At the r2SCAN level, Cs2Mn3S4 (Ibam) shows a volumetric mass density of 3.89 g/cm³, an energy relative to competing phases of -88 meV atom⁻¹ and a crystal binding energy relative to isolated atoms of 3.87 eV/atom. In experiments on it, the density is 3.83 g/cm³ (orthorhombic, single crystal, pycnometry).
At the r2SCAN level, orthorhombic K2AuAs (Cmcm, orthorhombic) shows a cell volume per atom of 29.5 Å3/atom.
At the HSE06 level, rhombohedral KHgF3 (R-3c, rhombohedral) shows a calculated smallest direct gap of 2.73 eV.
At the PBE level, monoclinic Na4VO4F (P2_1, monoclinic) shows a formation energy of -2.27 eV/atom.
At the PBE level, monoclinic PbGeTeS (P2_1/m, monoclinic) shows a formation energy of -0.30 eV/atom.
According to r2SCAN+U, K2V5O10 (C2/m) has a volumetric mass density of 4.10 g/cm³ and an energy relative to competing phases of 23 meV atom⁻¹.
According to r2SCAN, rhombohedral AuScO2 (R-3m, rhombohedral) has a calculated band-gap energy of 2.22 eV.
At the r2SCAN level, tetragonal Pa2GeAsTe2 (P4_2/mmc, tetragonal) shows a max. atomic moment of 0.56 Bohr magnetons, a magnetisation μ0M of 0.00 T, an abs((N_↑ − N_↓)/(N_↑ + N_↓)) at EF of 0.0 % and a lowest energy among non-FM spin configurations, referenced to FM of -11 meV per magnetic atom.
According to r2SCAN, VW4C4N (P3m1) has a volumetric mass density of 13.95 g/cm³, an energy relative to competing phases of 65 meV atom⁻¹, a crystal binding energy relative to isolated atoms of 7.53 eV/atom and a total density of states (TDOS) at EF of 0.19 per eV per atom.
At the r2SCAN level, monoclinic Zn3Sn3As2P4 (Cm, monoclinic) shows an energy relative to competing phases of 55 meV atom⁻¹.
At the PBE level, cubic Mg4Ag7Ga5 (P-43m, cubic) shows an energy relative to competing phases of 30 meV atom⁻¹.
According to r2SCAN+rVV10, rhombohedral Li3CdGe (R3m, rhombohedral) has a cell volume per atom of 16.2 Å3/atom.
According to HSE06, monoclinic La2ZnZrO6 (P2_1/c, monoclinic) has a calculated band-gap energy of 5.55 eV.
At the r2SCAN+U fit to orders level, LiCoF4 (Pnc2) (transition: Néel) shows a Curie–Weiss temperature ΘCW from exchange parameters fitted to magnetic orderings of -196 K, a magnon bandwidth W from a fit to the energies of magnetic configurations of 25 meV and a magnon speed from a fit to the energies of magnetic configurations of 10.5 km/s.
According to PBE, rhombohedral Y2Cu6Be11 (R-3m, rhombohedral) has a bulk elastic modulus of 113 GPa.
At the PBE level, marcasite-type FeP2 shows a modulus of rigidity of 155 GPa and an E-modulus of 362 GPa.